DFT results

Calculations on the dissociation of adsorbed BH3 into adsorbed BH2 and H on O-precovered Mo(110) (10.7 O atoms per nm²) (1.12 nm² surface supercell) with RPBE//rev-vdW-DF2 (remark: the layer has a lower arrangement that the search missed; the barrier may be far too high, as the path may not begin at the reactant's lowest pose; the layer rearranges into a higher form than its reference, and a lower one may exist; the barrier may be too low, as DFT didn't follow the whole path; any barrier to entering the layer is left out) yield a TS energy vs. gas-phase reactant of -0.49 eV.
Calculations on the reaction Ru(dmbd)(CO)3* → Ru(CO)3* + dmbd* on Ru(0001) precovered with 7.5 NH per nm² (1.59 nm² cell, dmbd: 2,3-dimethylbutadiene) with RPBE//rev-vdW-DF2 (remark: a lower path may have been missed; only an estimate, as no saddle converged) yield a TS energy vs. gas-phase reactant of 0.84 eV.